Simulation summary

crystal & case & method & remark & nuclear quadrupole coupling constant C_Q of ¹⁷O [MHz] \\
\hline
a-InGaZnO$_{4}$ (cooling rate 270 K/ps) & O atom (bonded to 2 In and 1 Ga; 3.06 Å from the defect) at an O vacancy holding one H (charge -1; as H on metal; the missing O was bonded to 2 In, 1 Ga and 1 Zn; nearest metals In at 1.9 Å, Ga at 1.9 Å, Zn at 2.0 Å, In at 2.7 Å and Ga at 3.6 Å) & LAK on r2SCAN geometries & such values missed their lab check; a learned potential made the glass; it may ionize in a larger cell; metals trap two of the electrons, and in HSE06 such forms are almost never as stable as charge +1 & 5.35 \\